Simulation summary

| Compound | Space group | System | Functional | Result |
|---|---|---|---|---|
| CsCa2Cl5 | P-1 | (1-11) surface | r²SCAN+rVV10 | surface formation energy 0.2 J/m2 |
| Pt$_2$CuGa intermetallic | P4/mmm | (111) facet, sites: 1 | RPA, on RPBE's structures | hydrogen adsorption energy in the random phase approximation -0.58 eV; sulfur adsorption energy in the random phase approximation -1.19 eV; adsorption energy difference (H minus S) in the random phase approximation 0.61 eV |
| Ac$_2$BeO$_4$ (actinium beryllium oxide) | P2$_1$/c | - | DFT (r2SCAN) | density 9.10 g/cm³; formation energy with respect to competing phases 3 meV atom⁻¹; cohesive energy of the solid 6.59 eV atom⁻¹ |
| Cr3Si-type V$_3$Pt | - | (100) facet | DFT (r2SCAN) | surface formation energy 2.8 J/m2 |